Computed values

* layered hexagonal AlN co-doped with 25 cat% Mg and 12.5 cat% Ta, held flat, σ = 0, single SQS configuration, Al30Mg12Ta6N48: r2SCAN (remark: not checked against measurements) energy above the wurtzite phase 62.9 meV per formula unit
* methylated amorphous SiO2 with 2.8 × 10¹⁴ Si-CH3/cm² and 1.4 × 10¹⁴ OH/cm² (SiOCH model), acetic acid adsorbed, supercell area 1.45 nm², p_gas = 10 Pa: transition-state theory on r²SCAN+rVV10 (remark: not checked against measurements; a lower, reacted state exists; one patch of a glass that a learned potential made; the slab may have a lower form) log10 of the equilibrium fractional coverage by the intact molecule at 250 °C, ignoring reactions -5.4
* single Cu adatom on Si(111), with one CH3 on each top Si atom, unreacted with the surface: r²SCAN+rVV10 (remark: this method missed its lab check; an atom lies within the surface) −E_ads, relative to the free atom (positive for stable adsorption) 2.26 eV
* aqueous [Co(C10H12N2O8)(H2O)]²⁻, capped trigonal prismatic, quartet, ligand bound by 2 amine N and 4 carboxyl O; ligand, in any protonation state: ethylenediaminetetraacetate: ωB97M-V/SMD//B3LYP-D4 with 12 explicit outer waters sum of IAO charges on the outer-shell water molecules -0.63 e
* Si-terminated bare CoSi2(111) surface (outermost trilayer Si-Co-Si), C atom (bonded to 3 H and N; one of 4 alike) of intact adsorbed SiH2(NMe2)2, coverage 0.91 × 10¹⁴ cm⁻²: PBEsol ΔSCF on r²SCAN+rVV10 geometries (remark: not checked against measurements; partly dissociated, with a bond stretched by over 18%) core-level C 1s binding-energy shift (relative to C bonded to 3 H and N in gaseous SiH2(NMe2)2, after adding the adsorbate-free surface's work function) -0.77 eV
* single Mo adatom on W(110) with Ru in a quarter of its top layer: r²SCAN+rVV10 (remark: the added element's arrangement is assumed) distance to the closest Ru atom at the energetically most favorable site 2.36 Å, adatom z coordinate at its ground-state site, with the clean surface's topmost atom at z = 0 1.62 Å, q_Bader at the most stable adsorption site 0.05 e, Hirshfeld spin moment (absolute value) of the adsorbed atom at its global-minimum adsorption site 0.00 μ_B
* aqueous equilibrium [LaF4(H2O)3]⁻ ⇌ [LaF4(OH)]²⁻ + 2 H2O + H⁺: LC-ωPBE-D3(BJ)/SMD//B3LYP-D4 with no outer waters and a literature proton hydration energy (remark: the same calculation in ωB97M-V/SMD missed its lab check; the method's mean absolute error on like measurements is 4.1 log units) −log₁₀ K_a (T = 25 °C) 15.0
* (10-10)-oriented β-phase Si3N4, starting from a bare surface, with 3.0 adsorbed Cl per square nanometer, surface area of 1.32 nm² per cell: r²SCAN+rVV10 (remark: a rebuilt layer, which a real surface needn't reach; from a provisional projection) avg. ICOHP (Si–N back bonds, intact), before modification, surface Si binding 1 added Cl -9.27 eV, final-state average ICOHP of the unbroken back bonds to N of surface Si atoms having 1 added Cl neighbours -7.99 eV